We ran HSE06 on r²SCAN geometries on an H atom (neighbours In at 1.89 Å (which has 4 O), In at 2.00 Å (5 O); nearest O at 2.77 and 2.77 Å) at an O vacancy holding one H (charge +1; as H on metal; the missing O was bonded to 2 In and 2 Zn; nearest metals In at 2.0 Å, Zn at 2.2 Å, In at 2.3 Å, Zn at 2.6 Å and In at 3.4 Å) in a-In–Ga–Zn–O with cation ratio In:Ga:Zn = 4:2:3 (remark: such values missed their lab check, which had only other elements; a learned potential made the glass) and found that its quadrupole coupling C_Q of ²H is 0.036 MHz and its field-gradient asymmetry η is 0.85. When conversion of the ring species cyclo[CH(O)CHCHCHCHCH]* to cyclo[CCHCH(O)CHCHCH]* with release of H* onto Ru(10$\bar{1}$5) is calculated with harmonic transition-state theory on RPBE//rev-vdW-DF2, the log10 of the forward rate constant in s⁻¹ (200 °C) is 4.6, the log10 of the forward rate constant in s⁻¹ (300 °C) is 6.1, the log10 of the forward rate constant in s⁻¹ (400 °C) is 7.2 and the log10 of the backward rate constant in s⁻¹ (300 °C, per site at unit coverages) is 7.3. We ran rev-vdW-DF2 on Si-for-Mo substitution in a freestanding 2H-phase MoS$_2$ monolayer (remark: such values missed their lab check) and found that its transition level above valence band (+1/0) is -0.04 eV, its transition level below conduction band (+1/0) is 1.77 eV, its transition level relative to the vacuum level (+1/0) is -6.20 eV, its transition level above valence band (0/-1) is 0.95 eV, its transition level below conduction band (0/-1) is 0.78 eV and its transition level relative to the vacuum level (0/-1) is -5.21 eV. When an adlayer of atomic Mo on Si-terminated Mo3Si(110) (1.35 nm² cell) is calculated with rev-vdW-DF2 (remark: lies above a mixture of thinner and denser layers in rev-vdW-DF2), the work function (14.8 per nm²) is 4.41 eV and the mean Bader charge per adsorbate (14.8 per nm²) is 0.05 e. We ran transition-state theory on r²SCAN+rVV10 on the reaction Hf(NMe2)4 → C8H23HfN4* + H* (by C-H scission; Hf(NMe2)4 = tetrakis(dimethylamido)hafnium) at a full inhibitor layer of pivalic acid (bound by tBuCOOH → C5H9O2* + ½ H2; 3.4 per nm²), less one molecule per cell, on Cu(111) (clean surface) (1.48 nm² cell, gas at 10 Pa) (remark: not checked against measurements; the inhibitors move aside, over an unknown barrier; with estimated vibrations) and found that its Arrhenius activation energy of the reaction from the adsorbed state (250 °C) is 1.54 eV, its log10 of the prefactor of the reaction from the adsorbed state in s⁻¹ (250 °C) is 13.1, its log10 of the rate constant of the reaction from the adsorbed state in s⁻¹ (250 °C) is -1.8 and its log10 of the reaction probability per collision (250 °C) is -7.5. We ran HSE06 on interstitial As in beta-Si3N4 (P63/m) (remark: a lower state may be missing; a further charge may be stable; this method missed its lab check) and found that its lowest stable charge is -3 e. We ran PBEsol (partly with r²SCAN force constants) + T-matrix and Boltzmann transport on the point defect Zr$_\text{Ga}$ in alpha-Ga$_2$O$_3$ (charge +1, no free-carrier scattering, 1e20 defects/cm³, averaged over directions) (remark: the same calculation in r2SCAN missed its lab check on dopants that give free carriers; the defect's scattering is probably a little low) and found that its lattice thermal conductivity at 300 K (free paths limited by boundaries to 20 nm) is 5.38 W/(m K), its lattice thermal conductivity at 300 K (free paths limited by boundaries to 100 nm) is 8.12 W/(m K) and its lattice thermal conductivity at 300 K (free paths limited by boundaries to 1000 nm) is 11.9 W/(m K). We ran r²SCAN-D4//ωB97X-D3(BJ) on gaseous BMe3 (name: trimethylborane) and found that its adiabatic ionization energy is 9.47 eV. When the F⁻ + IF$_3$⁺ ion-pair channel of gas-phase IF$_4$ under electron impact is calculated with ωB97M-V//ωB97X-D3(BJ) (remark: not checked against measurements), the thermochemical threshold energy at 0 K is 9.58 eV. When Zn on the Ru site at the Σ3 (112)[1$\bar{1}$0] symmetric tilt grain boundary of CsCl-type RuAl (1.15 solute atoms per nm²) is calculated with LAK + Landauer transport (remark: the same calculation in r2SCAN missed its lab check on pure metals' clean boundaries; may not be converged), the specific resistance added to the clean boundary's is 0.176 fΩ m², the specific resistance is 0.873 fΩ m², the mean electron reflection probability is 54.3 % and the Landauer conductance per area is 0.6227 ×10¹⁵ S/m². We ran r²SCAN+rVV10//rev-vdW-DF2 on the reaction Me-amd* + CH3OH* → HMe-amd* + CH3O* on Rh(111) (HMe-amd: N,N'-dimethylacetamidine, Me-amd: N,N'-dimethylacetamidinate) (remark: not checked against measurements; the slab's lower magnetic state isn't used) and found that its reaction energy (each species adsorbed separately) is -0.22 eV. When gaseous SrCp (name: (cyclopentadienyl)strontium) is calculated with binary-encounter-Bethe (BEB) theory on Hartree-Fock orbitals with an ωB97M-V threshold (remark: not checked against measurements), the peak total electron-impact ionization cross section is 16.4 Å² and the electron energy at the peak of the ionization cross section is 55 eV. When a Zn atom (neighbours O at 1.97, 2.03 and 2.30 Å; H at 1.56 Å; nearest metal Zn at 2.70 Å; 1.56 Å from the defect) at interstitial H (charge -1; as H on metal; nearest metals Zn at 1.6 Å, Zn at 2.7 Å, Zn at 2.8 Å, Zn at 3.0 Å and Zn at 3.2 Å) in amorphous GaZnO_x (Ga/Zn = 1/5) is calculated with LAK ΔSCF on r²SCAN geometries (remark: not checked against measurements; a learned potential made the glass; usually not the lowest form at this charge; includes a lasting rearrangement of the glass; without the cell's charged background, about 0.2 eV higher per unit of positive charge), the core-level Zn 2p binding-energy shift (relative to its element's mean in the defect-free film) is 0.32 eV. We ran HSE06 ΔSCF on r²SCAN+rVV10 geometries on a surface Si atom (bonded to 3 Si, and to Ta of the adsorbate; 0.3 Å below the adsorbate-free surface's top heavy atom) beside reacted TaCl5 (split into Cl4Ta (on Si) and Cl (on Si)) on bare (100)-oriented silicon surface with asymmetric dimers in a primitive (2×2) pattern (coverage 0.85 per nm²) (remark: its lab check passed, but had no case like this; other products may be lower) and found that its core-level Si 2p3/2 binding energy (from the vacuum level of the adsorbate-free surface, calibrated to one measured line) is 104.51 eV and its core-level Si 2p3/2 binding-energy shift (relative to the substrate's own line) is 0.22 eV. When a Ta atom (bonded to 5 N) of gaseous pentakis(dimethylamido)tantalum (Ta(NMe2)5) (isolated molecule) is calculated with HSE06 ΔSCF on r²SCAN+rVV10 geometries (remark: its lab check passed, but lacked some of these elements; its calibration, in a metal, may not carry over; less sure for a transition metal in a compound), the core-level Ta 4f7/2 binding energy (from the vacuum level, calibrated to one measured line) is 29.34 eV. When interstitial B at the metastable form of the Σ5 (310)[001] symmetric tilt grain boundary in θ-CuAl2 (one solute atom per 0.91 nm²) is calculated with r²SCAN (remark: not checked against measurements), the segregation energy from an interstitial site in bulk CuAl2 (negative if bound) (most stable site) is -0.77 eV.